Computed values

## VN (vanadium mononitride) [P-6m2], Fe dissolved, chemical potentials bounded by the elemental phases or spontaneous vacancy formation, competing compounds not considered
RPBE on r2SCAN geometries results
remark: the same calculation in r2SCAN missed its lab check; this route is in doubt
activation energy for N-vacancy-mediated diffusion at equilibrium under V-rich conditions, referenced to the most stable site: 5.26 eV
N-rich equilibrium activation enthalpy of diffusion via V_N, with its most stable site as the zero of energy: 11.10 eV

## TaN (tantalum mononitride) [P-6m2], In dissolved, chemical potentials bounded by the elemental phases or spontaneous vacancy formation, competing compounds not considered
PBEsol on r2SCAN geometries results
remark: the same calculation in r2SCAN missed its lab check; may not be converged with the cell's size; this route is in doubt
activation energy for N-vacancy-mediated diffusion at equilibrium under Ta-rich conditions, referenced to the most stable site: 10.89 eV
N-rich equilibrium activation enthalpy of diffusion via V_N, with its most stable site as the zero of energy: 18.90 eV